First-principles data

Ag4Cu6F19 (No. 197); r2SCAN; shear modulus 14.8 GPa; E-modulus 40.8 GPa; Poisson's coefficient ν 0.38; mass density 5.12 g/cm3; K 55.5 GPa; universal anisotropy index A^U 1.9